DFT results

Formula; Space group; System; Theory; Remark; Initial-state B 1s binding-energy shift from the perfect crystal (mean over 12 atoms 2.6 Å from the defect's centre) [eV]
BN; F-43m; Mg on B's site, charge -1; r²SCAN; such values missed their lab check, which had only other elements; -0.75